Calculated properties

When the (110) face of orthorhombic Ga2CuRh (space group Cmme) is calculated with DFT-r2SCAN, the surface formation energy is 1.26 J m-2.
We ran r²SCAN+rVV10 on Li2SnTeO6 (space group Pnn2) and found that its magnetic moment is 0.00 Bohr magnetons per atom.
When tetragonal In2Ni (space group I4/mmm) is calculated with DFT-r2SCAN, the volumetric mass density is 8.20 g/cm^3, the energy relative to competing phases is 2 meV/atom, the E_coh per atom is 3.34 eV atom⁻¹ and the total density of states (TDOS) at E_F is 0.41 per eV per atom.
We ran our DFT code (r²SCAN) on Na-doped SnS (10^19.3 cm⁻³) grown at 400 °C with an anion share of 1 and found that its log10 p (cm^-3) is 19.82, its E_A − E_V is 0.00141 eV, its log10 of the compensating charge density in cm⁻³ is 12.11 and its dopant supersaturation is -0.249 eV.
We ran DFT-r2SCAN on tetragonal IrLaSi3 (space group I4mm) and found that its heat of formation is -0.89 eV atom⁻¹.
We ran r²SCAN+rVV10 on the (101) surface of marcasite FeS2 (space group Pnnm) (no spin) and found that its surface formation energy is 1.26 J m-2.
When rhombohedral IrRh3Ba2 (space group R-3m) is calculated with DFT-r2SCAN, the site magnetic moment (max.) is 0.38 Bohr magnetons, the volume magnetization μ_0M is 0.10 T, the absolute value of the spin polarization at E_F is 24 % and the magnetic energy difference ΔE = E_other − E_FM (lowest-energy other order) is 5.4 meV per magnetic atom.
When the (001) surface of BaMgPt (space group P4/nmm) is calculated with r²SCAN+rVV10, the surface formation energy is 0.33 J m-2.
When chalcopyrite SnZnP2 is calculated with r²SCAN+rVV10, the magnetic moment is 0.00 Bohr magnetons per atom.
When Al2TeS2 (space group Cmc21) is calculated with r²SCAN+rVV10, the cell volume per atom is 25.3 A^3/atom.
We ran DFT-r2SCAN on the (001) surface of Li2PdH2 (space group I4/mmm) and found that its work function Φ is 2.02 eV.
When hexagonal Al4HoLa (space group P6/mmm) is calculated with DFT-r2SCAN, the cell volume per atom is 22.4 A^3/atom.
We ran our DFT code (PBEsol) on Al2O3: the α-Al2O3(0001) surface with 2 Cl and 2 H added, and 1 O removed, structure 364ae3 and found that its ΔE vs. initial structure is -0.92 eV.
We ran DFT-r2SCAN on tetragonal TiSrO3 (space group I4/mcm) and found that its E_ST (hole) is 0.18 eV and its depth of the hole polaron level is 1.01 eV.
We ran a learned potential, on slabs that it relaxed and DFT didn't on CaZnOSe (space group P63mc) (face: (1 1 6)) and found that its ⟨γ⟩_Wulff (MLIP-relaxed slabs, not DFT-relaxed) is 0.79 J m-2, its percentage area of the dominant form in the equilibrium habit, from slabs optimised with a machine-learned interatomic potential and not DFT is 66 %, its flatness of the Wulff construction from slabs optimized with a machine-learned interatomic potential and not with DFT is 1, its equilibrium morphology elongation (slabs optimised with an ML potential, not with DFT) is 2, its sphericity of the equilibrium crystal shape from slabs relaxed with a machine-learning potential rather than DFT is 0.87 and its area fraction of {116} facets in the Wulff shape (MLIP-relaxed slabs, no DFT relaxation) is 34 %.
When 500 °C-grown ZnTe + 10% CdTe alloy (anion share 0.5, As dopant at 10^17.5 atoms/cm³) is calculated with VASP (PBEsol), the log10 p (cm^-3) is 17.46 and the dopant supersaturation is -0.520 eV.
When NaBaNiF7 (space group P-1) (no spin) is calculated with r²SCAN+U, the calculated smallest direct gap is 1.80 eV.
We ran DFT-r2SCAN on tetragonal InThPo (space group P4/nmm) and found that its volumetric mass density is 9.83 g/cm^3, its energy relative to competing phases is 38 meV/atom, its E_coh per atom is 4.25 eV atom⁻¹ and its total density of states (TDOS) at E_F is 0.47 per eV per atom.
When trigonal Cd2PbF6 (space group P-31m) is calculated with r²SCAN+rVV10, the heat of formation is -2.46 eV atom⁻¹.
We ran our DFT code (PBEsol) on TiN: the TiN(001) surface with 1 N, 1 Si and 1 Ti added, structure e4c61a and found that its ΔE vs. initial structure is -3.60 eV.
When orthorhombic AlTlSi2As4 (space group Ima2) is calculated with HSE06+D3, the magnetic moment is 0.00 Bohr magnetons per atom.
When trigonal BaRb2O2 (space group P-3m1) is calculated with DFT-HSE06, the calculated VBM–CBM gap is 2.41 eV.
When full-Heusler TiFe2Si is calculated with TASK, the calculated smallest vertical gap minus fundamental gap at the TASK level is 0.03 eV.
When the H2N-Si-CH2-Si-OH dimer configuration (strain ε = −1%) is calculated with VASP (PBE, initial state), the O 1s BE shift is -0.90 eV and the Si 2p XPS shift of the left-hand atom is 0.49 eV.